Calculated properties

LDA on rescaled PBEsol geometries gives the (132) surface of Cu [Fm-3m] (unreconstructed, vicinal to (111)) (remark: not checked against measurements) a surface energy of 2.10 J/m2. When Cu (Fm-3m) is measured, the mean surface energy is 1.72 J/m² (at melting point).
LDA on r2SCAN+rVV10 geometries predicts that a substrate-free ZrO2 film with a thickness of 6 cation layers, cut parallel to the (010) plane of the polar Pca21 crystal (polar c axis, 1 O replaced with Cl (2 Cl per O) on each face of a 27 Å² surface cell) (remark: not checked against measurements) has a surface energy (mean of both faces, relative to the crystal and free HCl and H2O at 0 K) of 0.86 J/m2, an energy relative to the bulk monoclinic (P21/c) phase and free HCl and H2O at 0 K of 280.3 meV per cation, an energy of the crystal that it was cut from relative to the bulk monoclinic (P21/c) phase of 40.1 meV per cation, an energy change from the bare film (per O replaced by 2 Cl, taking up HCl and giving off H2O, negative if favorable) of -1.787 eV and a magnitude of the difference between its faces' vacuum levels of 0.00 eV.
LDA on r2SCAN+rVV10 geometries gives a free-standing (112) film of 8 cation layers cut from tetragonal (P42/nmc) HfO2 (indexed on a 3.6 × 3.6 × 5.2 Å cell, at +1.5% biaxial strain, bare) (remark: not checked against measurements; it may have no barrier to the lower form; only metastable) a surface energy (mean of both faces, relative to the equally strained crystal) of 1.88 J/m2, an energy relative to the bulk monoclinic (P21/c) phase without strain of 690.6 meV per cation and a magnitude of the difference between its faces' vacuum levels of 0.74 eV.
r2SCAN+rVV10 predicts that a free-standing (112) film of 8 cation layers cut from tetragonal (P42/nmc) Hf0.5Zr0.5O2 (indexed on a 3.6 × 3.6 × 5.2 Å cell, Hf and Zr in alternate planes, with 3 H2O taken up on each face per 37 Å² cell) (remark: this method missed its lab check; it may have no barrier to the lower form; only metastable) has a surface energy (mean of both faces, relative to the crystal and free H2O at 0 K) of -0.24 J/m2.
rev-vdW-DF2 gives the (100) surface of Mo5Si3 [I4/mcm] (outer planes as cut: Si2/Mo2/Mo2Si2/Mo2 at depths of 0.0/0.9/1.6/2.4 Å, axes: 9.7 × 9.7 × 4.9 Å) (remark: not checked against measurements) a surface energy (at mid-range chemical potentials) of 2.40 J/m2, a surface energy (Si-poor limit) of 2.44 J/m2 and a surface energy (Si-rich limit) of 2.37 J/m2.
optB88-vdW//rev-vdW-DF2 gives the orthorhombic nickel monosilicide (102) surface [#62] (outer planes as cut: Ni/Si/Ni/Ni at depths of 0.0/0.1/0.6/1.3 Å, axes: 5.2 × 3.4 × 5.6 Å) (remark: not checked against measurements) a surface energy (at mid-range chemical potentials) of 2.69 J/m2.
one-shot HSE06 on r2SCAN+rVV10 orbitals and geometries gives a free-standing rutile (P42/mnm) TiO2(101) slab with 6 cation layers (lattice relaxed parallel to the surface, original as-cut areas, both faces bare) (remark: not checked against measurements) a surface energy (mean of both faces) of 1.10 J/m2.
r2SCAN+rVV10//rev-vdW-DF2 predicts that the (100) surface of Ni2Si [Pnma] (outer planes as cut: Si/Si/Ni/Ni at depths of 0.0/0.4/0.6/1.2 Å, axes: 5.0 × 3.7 × 7.0 Å) (remark: not checked against measurements) has a surface energy (at mid-range chemical potentials) of 2.49 J/m2.
rev-vdW-DF2 predicts that the tetragonal copper dialuminide (001) surface [#140] (outer planes as cut: Cu2/Al4/Cu2/Al4 at depths of 0.0/1.2/2.4/3.7 Å, axes: 6.0 × 6.0 × 4.9 Å) (remark: not checked against measurements) has a surface energy (at mid-range chemical potentials) of 1.88 J/m2, a surface energy (Al-poor limit) of 1.86 J/m2 and a surface energy (Al-rich limit) of 1.90 J/m2.
r2SCAN+rVV10 gives a substrate-free film with 6 layers of cations cut parallel to (001) from a theta-phase Al2O3 crystal (C2/m) (indexed using lattice parameters 11.8, 2.9 and 5.6 Å, applied biaxial strain of -2%, nothing adsorbed) (remark: not checked against measurements) a surface energy (mean of both faces, relative to the equally strained crystal) of 2.52 J/m2, an energy relative to the bulk α (corundum, R-3c) phase without strain of 532.1 meV per cation, an energy of the equally strained crystal that it was cut from relative to the bulk α (corundum, R-3c) phase without strain of 101.8 meV per cation and a magnitude of the difference between its faces' vacuum levels of 0.00 eV.
optB88-vdW//rev-vdW-DF2 gives the orthorhombic Rh2Si (110) surface [#62] (outer planes as cut: Rh/Rh/Si/Si at depths of 0.0/0.4/0.6/0.8 Å, axes: 5.5 × 3.9 × 7.4 Å) (remark: not checked against measurements) a surface energy of 2.20 J/m2.
r2SCAN+rVV10//rev-vdW-DF2 gives the tetragonal niobium trialuminide (001) surface [#139] (outer planes as cut: Al2/AlNb/Al2/AlNb at depths of 0.0/2.2/4.3/6.5 Å, axes: 3.8 × 3.8 × 8.6 Å) (remark: not checked against measurements) a surface energy (at mid-range chemical potentials) of 2.18 J/m2.
RPBE//rev-vdW-DF2 predicts that the (021) surface of ZrSi2 [Cmcm] (outer planes as cut: Zr/Zr/Si/Si at depths of 0.0/0.3/0.9/1.3 Å, axes: 3.7 × 14.8 × 3.7 Å) (remark: not checked against measurements) has a surface energy (at mid-range chemical potentials) of 2.27 J/m2.
PBEsol on r2SCAN+rVV10 geometries gives a free-standing (101) film of 5 cation layers cut from rutile (P42/mnm) SnO2 (bare) (remark: not checked against measurements) a surface energy (mean of both faces) of 1.56 J/m2, an energy relative to the bulk rutile (P42/mnm) phase of 529.0 meV per cation and a magnitude of the difference between its faces' vacuum levels of 0.00 eV.